orthorhombic Ni3Sb, (100) facet, 8.6 Å film; MACE-MPA-0 (machine-learned potential); E_surf: 1.25 J/m²
Sb4Se3Te3 (#12), two-dimensional (2D) nanosheet, 1 layer; HSE06+D3(BJ); ionization energy: 5.40 eV
TaTi (#65), (100) facet, 4.9 Å film; DFT-PBE; workfunction: 3.57 eV
Ba2H3NO6 (P-62m), Y substituting for Ba, 1 in 4; DFT-PBEsol; net magnetic moment of the simulation cell (spin only): 1 μB; largest single-site spin moment (m_max): 0.242 μB
Br3PSc2 (#123), S(P), 1 in 4; DFT (r2SCAN); N(E) within ~0.4 eV of EF: 0.217 states/eV per atom
AgBiCrMoO8 (#82); DFT-PBEsol; ΔHf: -1.55 eV atom⁻¹
AsGa2N (#115), neutral Ga(As), 32-atom cell; DFT-PBEsol (remark: doubtful: the moment doesn't fit the electron count, so bands are partly filled on this k-mesh); net magnetic moment of the simulation cell (spin only): 0.664 μB; largest single-site spin moment (m_max): 0.097 μB
SiGe (P-6m2), (11-20) surface, 11.7 Å film, hydrogen-capped; DFT-PBE; ionization energy: 4.46 eV
Cs2F6Ti (#164), O(F), 8.33% O; hybrid DFT (HSE06) (remark: doubtful); calculated largest spacing between adjacent energy levels near the Fermi level: 3.421 eV
AlCu2O4Sc (#10), neutral V(Al), 32-atom cell; DFT-PBEsol; mean outward relaxation of the nearest neighbours around the defect: 0.333 Å; maximum displacement of a host atom from its unrelaxed position: 0.390 Å
GeMgO2 (#62), (001) facet, 10.1 Å film; DFT (r2SCAN); conduction band minimum below the vacuum level: 3.53 eV
Al, (110) facet, 12.8 Å film; PBEsol+D3(BJ) (remark: doubtful: it includes the strain energy of another functional's geometry); E_surf: 1.60 J/m² [lab value: Al (Fm-3m): mean surface energy = 0.98 J/m² (crystal-vapor)]
tetragonal HfO2, neutral Li(i), 24-atom cell; DFT-PBEsol (remark: doubtful); net magnetic moment of the simulation cell (spin only): 0.274 μB; largest single-site spin moment (m_max): 0.034 μB
CdHg2Ni6Pb3 (#187); PET-OMat-S (machine-learned potential); average volume per atom: 18.3 Å³ per atom
S7Sb8Se2Te3 (#6); PBE+D3(BJ); ΔHf: -0.27 eV atom⁻¹
Zr2CSn MAX phase (P63/mmc), N substituting for C, 1 in 8; DFT (LDA); N(E) within ~0.4 eV of EF: 0.401 states/eV per atom